Simulation summary

r2SCAN predicts that monoclinic Sc5NCl8 (C2/m) has an electron occupation of the 3d subshell per scandium atom of 1.6, an occupied Sc 3d band centre relative to EF of -3.41 eV, an electron occupation of the 2p subshell per nitrogen atom of 4.2, an occupied N 2p band centre relative to EF of -4.66 eV, an electron occupation of the 3p subshell per chlorine atom of 5.4 and an occupied Cl 3p band centre relative to EF of -5.95 eV.
r2SCAN gives trigonal Ti4Ir2Cu3 (P-3m1) a mean Bader effective charge QB of Ti of 1.39 e, a mean Bader effective charge QB of Ir of -2.10 e and a mean Bader effective charge QB of Cu of -0.45 e.
r2SCAN predicts that trigonal ZnRhPuO6 (P-31c) has an electron effective mass for density of states calculations of 15 m_0, an effective density of states at the conduction band edge at 300 K of 1.4e+21 per cm³, an energy separation to the next conduction band of the same spin of 0.05 eV, a hole mass of 2.9 m_0, a mdh* of 5.1 m_0 and a 300 K effective density of valence-band states NV of 2.9e+20 per cm³.
r2SCAN predicts that MoCrGa (I4mm) has an avg. Im ε_inter for λ from 800 to 2500 nm of 30.